* Hg$_2$Mg$_2$Se$_3$Te in P$\bar{4}$m2: MS1 mean atomic volume 29.2 Å³/atom
* CaBa$_2$Br$_6$ in R$\bar{3}$m: DFT (LDA) mean atomic volume 34.9 Å³/atom